DFT results

Task: estimate the r2SCAN+rVV10 result for layered hexagonal (held flat) AlN with Sr on 8.33% of the cation sites and Sn on 8.33% of the cation sites (stress-free, one quasi-random Al40Sr4Sn4N48 cell).
Answer: mean atomic charge of Al from Bader analysis 2.50 e, mean atomic charge of Sr from Bader analysis 1.37 e, mean atomic charge of Sn from Bader analysis 2.15 e and mean atomic charge of N from Bader analysis -2.38 e

Task: estimate the HSE06 (relaxed in HSE06) result for nitrogen incorporated in place of oxygen in an amorphous In-Ga-O network (In-to-Ga ratio of 1 to 5) (at the oxygen site bound to gallium at 1.86 and 1.89 Å and to indium at 2.08 Å before defect formation) (remark: a learned potential made the glass; not checked against measurements, and a related check on crystals missed; one site in one model; includes a lasting rearrangement of the glass).
Answer: E$_c$ − ε(0/+) 2.19 eV, ε(−/+) − E$_v$ 1.65 eV and ε(0/+) − E$_v$ 1.10 eV

Q: What does r2SCAN+rVV10 on rev-vdW-DF2 geometries give for an ordered monolayer of the phosphonic acid C12H11O3P (R-PO(OH)2 → RPO3H* + ½ H2, R = biphenyl-4-yl) on (111) face of bare platinum (remark: not checked against measurements; a small difference, which magnifies errors)?
A: The reaction energy ΔE$_r$ per molecule inserted into the monolayer (from 3.75 to 4.28 molecules/nm², negative if downhill) is -1.9 eV.

Task: estimate the r2SCAN+rVV10 result for the etch step (*O)3SiF + HF(g) → (*O)2SiF2 + *OH (HF breaking the Si-O back bond; biaxially strained by -4%) on α-cristobalite SiO2(101) with 4.9 single silanols per nm² (1.50 nm² cell).
Answer: HOMO level of the slab before the etch step (E$_{vac}$ = 0) -8.29 eV, lowest unoccupied level of the slab relative to the vacuum level before reaction -1.46 eV and change in the slab's outward dipole per simulation cell on going from the unreacted surface to the saddle point -0.09 e Å

Task: estimate the DD-RSH-CAM result for the Ce$_{Hf}$ defect in monoclinic hafnium dioxide (P2$_1$/c) (remark: a further charge may be stable; not checked against measurements).
Answer: most positive stable charge 0.00 e and lowest stable charge state -1 e

Q: What does r2SCAN meta-GGA give for interstitial Sn in amorphous HfO$_2$ (charge state +3, ground-state site in each structural model, averaged over models) (remark: a learned potential made the glass)?
A: The QTAIM charge of Sn is 1.93 e and the N↑ − N↓ is 1 μB.

Task: estimate the rev-vdW-DF2 result for an ordered monolayer of the thiol C8H18S (R-SH → RS* + ½ H2, R = octyl) on (110) face of bare copper (3.72 molecules/nm², 1 per cell) (remark: this kind of calculation missed its lab check; without the metal adatoms that real thiolates bind).
Answer: monolayer height, measured from the uncoated surface's highest atom to the molecules' highest atom with H omitted 8.4 Å

Q: What does r2SCAN+rVV10 give for the etch step (*N)2(*NH)SiH + HF(g) + HF(g) → (*N)2SiHF···*NH2 + HF(g) (HF adding across the Si-N back bond (to *NH), with a second HF as the proton's relay) on β-Si$_3$N$_4$(0001) at 6.0 Si-H/nm² plus 6.0 NH/nm² (periodic slab with a lateral area of 1.50 nm²)?
A: The HOMO level of the slab before the etch step (E$_{vac}$ = 0) is -5.15 eV, the lowest unoccupied level of the slab relative to the vacuum level before reaction is -0.63 eV and the change in the slab's outward dipole per simulation cell on going from the unreacted surface to the saddle point is -0.67 e Å.

Task: estimate the HSE06 ΔSCF on r2SCAN+rVV10 geometries result for a Cl atom (bonded to 2 Ga of the surface) of reacted SiHCl3 (split into Cl2HSi (on Ga and O) and Cl (on Ga)) on clean β-Ga$_2$O$_3$(010) surface (at a coverage of 0.73/nm²) (remark: its lab check passed, but had no case like this; the surface is metastable, as it has a lower form; other products may be lower).
Answer: E$_B$(Cl 2p3/2) (adsorbate-free surface E$_{vac}$ = 0, calibrated to one experimental line) 205.49 eV

Task: estimate the HISS result for interstitial O near the interface of SiO2 on Si0.75Ge0.25(110) strained to Si (0.3 Å into the Si0.75Ge0.25 from interface 1, bonded to 2 Si at charge 0, bonded to 2 Si at charge -2) (remark: one site in one model; shallow levels aren't counted).
Answer: q (E$_{VBM}$ ≤ E$_F$ ≤ E$_{CBM}$, Si$_{0.75}$Ge$_{0.25}$) 0.00 e

Task: estimate the rev-vdW-DF2 result for the reaction N2H4* → 2 NH2* on Rh(211) precovered with 1.7 hfac per nm² (1.78 nm² cell, hfac: hexafluoroacetylacetonate) (remark: the layer has a lower arrangement that the search missed; the search may have missed a lower arrangement of the layer).
Answer: d(N–N) at the saddle point for the bond being cleaved 2.08 Å, magnitude of the imaginary frequency at the transition state in the rigid-slab approximation 243 1/cm, net Bader charge on the adsorbate in the activated complex -0.01 e and ZPE correction to the forward barrier -0.15 eV

Task: estimate the HSE06 hybrid DFT result for Pd on La's site in cubic La2O3 (Ia-3) (on the 8a site with 6 O neighbours at a mean 2.45 Å) (remark: less sure for a partly filled d or f shell; r2SCAN misplaces the host's 4f levels; the host's gap may be too narrow).
Answer: ε(2−/−) − E$_v$ 2.64 eV, E$_c$ − ε(2−/−) 2.30 eV, ε(3−/2−) − E$_v$ 3.08 eV and E$_c$ − ε(3−/2−) 1.87 eV

Task: estimate the PBEsol at r2SCAN's lattice result for the P$_{Ge}$ defect in zinc blende Si$_{0.5}$Ge$_{0.5}$ (an ordered alloy, charge +1, Td symmetry, local vibrational mode: the highest of 2, 3-fold degenerate).
Answer: ω$_{harm}$ (64-site cell, 1 k-point) 417 1/cm

Task: estimate the PBEsol on HSE06 geometries result for the B$_{In}$-H$_{i}$ associate in cubic indium monophosphide (F$\bar{4}$3m) (charge 0, spin 1/2, about C3v symmetry, nucleus: In with 4 P at 2.55 to 2.58 Å, 6.67 Å from the atom with the most spin, mean of 3 alike) (remark: this charge is never the stable one; the isotropic part lacks core polarization).
Answer: isotropic hyperfine coupling constant a$_{iso}$ for ¹¹⁵In 76.9 MHz and b(¹¹⁵In) (A∥ = a + 2b) 4.25 MHz

Task: estimate the ωB97M-V//r2SCAN+rVV10 result for the reaction CdCl* + F* + SiCl4(g) → CdCl2* + SiFCl3(g) at a top Cd atom (originally bonded to 7 F) on (111)-oriented CdF$_2$ surface (lateral cell area of 1.50 nm²) (remark: not checked against measurements).
Answer: reaction energy of the ligand's uptake -1.24 eV

Q: What does HSE06 on r2SCAN geometries give for an H atom (neighbours Zn at 1.65 Å (which has 3 O), Zn at 1.66 Å (3 O); nearest O at 2.59 and 2.65 Å) at an O vacancy holding one H (charge -1; as H on metal; the missing O was bonded to 1 In, 1 Ga and 2 Zn; nearest metals Zn at 1.9 Å, Zn at 2.0 Å, Ga at 2.0 Å, In at 2.2 Å and Zn at 2.8 Å) in amorphous indium gallium zinc oxide with an atomic ratio of In:Ga:Zn = 1:3:6 (remark: such values missed their lab check, which had only other elements; a learned potential made the glass; it may ionize in a larger cell; metals trap two of the electrons, and in HSE06 such forms are almost never as stable as charge +1)?
A: The C_Q (e²qQ/h) of ²H is 0.092 MHz and the η$_Q$ is 0.10.

Task: estimate the r2SCAN meta-GGA result for wurtzite Al$_{0.67}$Sc$_{0.33}$N carrying Hf on the cation sublattice at 8.33% site occupancy and C on the anion sublattice at 8.33% site occupancy (unstressed single-domain crystal, disorder represented by a single Al$_{28}$Sc$_{16}$Hf$_4$C$_4$N$_{44}$ quasirandom cell) (remark: not checked against measurements).
Answer: C11 296 GPa, C12 154 GPa, C13 131 GPa, C33 185 GPa and C44 108 GPa

Q: What does r2SCAN meta-GGA give for an O atom (bonded to 3 Ga; 2.50 Å from the defect) at interstitial H (charge -1; as H on metal; nearest metals Ga at 1.6 Å, Ga at 2.3 Å, Ga at 2.6 Å, Ga at 3.0 Å and Ga at 3.2 Å) in amorphous Ga-Zn oxide (Ga:Zn = 5:1) (remark: such values missed their lab check; a learned potential made the glass; usually not the lowest form at this charge)?
A: The C_Q(¹⁷O) is 6.05 MHz and the η$_Q$ is 0.45.

Q: What does DD-PBE0 on HSE06 geometries give for O on P's site next to S on P's site in zinc-blende GaP (F-43m) (charge +1, spin 1/2, about Cs symmetry, nucleus: Ga with 4 P at 2.35 to 2.36 Å, 3.93 Å from the atom with the most spin, mean of 2 alike) (remark: this charge is never the stable one)?
A: The Voronoi spin population of the atom is 0.022 electrons.

Q: What does DFT (PBEsol) give for monolayer MoTe$_2$ with an adsorbed Fe_5 cluster (unreacted on the surface) (remark: the same calculation in r2SCAN+rVV10 missed its lab check; the flat form isn't level)?
A: The total energy difference, heaped or upright configuration minus flat-lying configuration is -0.47 eV.

Task: estimate the RPBE on r2SCAN geometries result for Na migration by the vacancy mechanism in Ni2Al3 (P-3m1) (on Al's site, paired with a vacancy of Al) (remark: the same calculation in r2SCAN missed its lab check; an upper bound).
Answer: E$_a$ for diffusion at constant c$_v$ 0.65 eV

Q: What does harmonic transition-state theory on r2SCAN+rVV10//rev-vdW-DF2 give for the reaction Ru(Me-amd)2(CO)2* + O* → Ru(Me-amd)(CO)2* + CH3NC(CH3)(O)NCH3* on Ru(0001) precovered with 7.5 O per nm² (1.59 nm² cell, Me-amd: N,N'-dimethylacetamidinate) (remark: the same calculation in rev-vdW-DF2 missed its lab check on clean surfaces' barriers; the barrier may be far too high, as the path may not begin at the reactant's lowest pose; the barrier may be too low, as DFT didn't follow the whole path; a lower path may have been missed; only an estimate, as no saddle converged; may be too fast, as any rise to the separated fragments isn't counted)?
A: The log10(k$_f$/s⁻¹) at 200 °C, per site at unit coverages is -29.8, the log10(k$_f$/s⁻¹) at 300 °C, per site at unit coverages is -21.6 and the log10(k$_f$/s⁻¹) at 400 °C, per site at unit coverages is -15.8.

Task: estimate the DD-PBE0 on HSE06 geometries result for interstitial Pt in α-Al2O3 (R-3c) (charge +1, spin 1/2, about C1 symmetry).
Answer: total spin-up minus spin-down population of the Al atoms -0.02 electrons, total spin-up minus spin-down population of the O atoms 0.34 electrons and total spin-up minus spin-down population of the Pt atoms 0.68 electrons

Q: What does rev-vdW-DF2 give for the band of the antisymmetric N-H stretch of hydrogen-bonded NH2 bonded to Al and Hf (one mode per cell) at the reacting site after the step N-H* + N-Hf(NH2)3* → (N)2Hf(NH2)2* + NH3 (earlier: HfCl4 binds at N-H and loses Cl as HCl, then NH3 replaces the grafted group's Cl with NH2, releasing HCl (three times)) on AlN(10$\bar{1}$0) slab with a single H adsorbed on every top-layer N and a single NH$_2$ on every top-layer Al (lateral cell size 0.9 nm²) (remark: the product may have lower forms)?
A: The average length of the stretching bonds is 1.035 Å.

Q: What does r2SCAN+rVV10 on rescaled rev-vdW-DF2 geometries give for an adsorbed S atom on CoSi$_2$(110) with mixed Co–Si termination (sulfur coverage of 1.2 nm⁻², most stable position) (remark: the same calculation in rev-vdW-DF2 missed its lab check on pure metals)?
A: The binding energy of S on the surface with respect to gaseous H$_2$S − H$_2$ (negative when exothermic) is -1.34 eV.

Task: estimate the HSE06 hybrid DFT result for La on Zr's site next to Sr on Hf's site in HfZrO4 (Pc) (polar orthorhombic phase, Hf and Zr in alternate (001) planes, charge 0, spin 1/2, about C1 symmetry, nucleus: O with 2 Zr at 2.14 to 2.20 Å, 1 Hf at 2.23 Å and 1 O at 2.26 Å, with the most spin) (remark: the defect's images may have set the spin's place).
Answer: integrated p spin density inside the atomic PAW sphere 0.448 electrons

Task: estimate the r2SCAN+rVV10 result for the short-circuited Rh/o-Hf$_{0.5}$Zr$_{0.5}$O$_2$/Rh heterostructure (polar Pca2_1 phase, all layers (111)-oriented) (10 cation layers thick, ordered cation sublattice, fcc Rh matched to the film's in-plane cell, single-domain model with abrupt interfaces, polarization taken relative to cubic fluorite, P-tail interface) (remark: not checked against measurements).
Answer: interfacial Hf–Rh contact density (Hf in the film, Rh in the electrode) 15.5 per nm², minimum Hf(film)–Rh(electrode) interatomic distance d$_{min}$ 2.95 Å and average Hf–Rh contact length (Hf in the film, Rh in the electrode) 3.39 Å

Task: estimate the ωB97M-V with measured sublimation enthalpies result for the reaction NiCl2(g) + H2O(g) → Ni(s) + 1/2 O2(g) + 2 HCl(g) (remark: this method missed its lab check).
Answer: ΔH_298K for the reaction 1.23 eV

Q: What does HSE06 hybrid DFT give for oxygen vacancy with incorporated nitrogen near the interface between amorphous HfO$_2$ and the amorphous In$_2$O$_3$ beneath it (in the amorphous In$_2$O$_3$, 6.5 Å away from interface 1) (remark: one site in one model; a lower structure may be missing; the defect moves or rebonds away from this site; includes a wider rearrangement of the stack; an unsure charge correction; its depth differs with its charge; not checked against measurements)?
A: The E$_{reaction}$ (passivation, N$_2$ reservoir) at E$_F$ = E$_{midgap}$ of amorphous In$_2$O$_3$, negative for exothermic is -4.22 eV and the passivation reaction energy at the midgap Fermi level of amorphous In$_2$O$_3$, NH$_3$ consumed and 3/2 H$_2$ formed (negative if exothermic) is -3.11 eV.

Q: What does ωB97M-V/C-PCM//B3LYP-D4 give for the aqueous-phase Si-C oxidation of Si(OH)F$_2$-CH$_2$SiH$_3$ (cluster model of either SiC or SiCO) by H$_2$SO$_5$ (3 more explicit waters, c(etchant) = 1 mol/L, etchant preassembled, oxidation in multiple steps) (remark: this method missed its lab check)?
A: The ΔG of the reactant complex vs. separated reactants (25 °C) is 18.8 kJ mol⁻¹, the ΔG(separated reactants → intermediate adduct) at 25 °C is 78.6 kJ mol⁻¹ and the ΔG$_{PC}$ relative to isolated reactants (T = 25 °C) is -304.2 kJ mol⁻¹.

Task: estimate the PBEsol on r2SCAN geometries result for V solute atom at an Si lattice site, coherent TB on (111), in elemental silicon (Fd$\bar{3}$m) (net charge +1 e) (remark: not checked against measurements; the charge may not stay on the guest; the cell has no gap, so the charge may not stay on the guest).
Answer: segregation energy at the site closest to the fault plane (negative = bound) 0.030 eV and minimum segregation energy among sites near the fault, negative if attractive 0.000 eV

Q: What does r2SCAN meta-GGA give for the B$_{Si}$-B$_{Si}$ associate in 3C-carborundum (F$\bar{4}$3m) (3C polytype, charge -1, Cs symmetry, local vibrational mode: the 4th highest of 4, in a phonon gap) (remark: its lab check passed, but had no case like this)?
A: The harmonic frequency shift Δω of the defect with a ¹⁰B–¹⁰B pair relative to ¹¹B–¹¹B is 6.6 1/cm.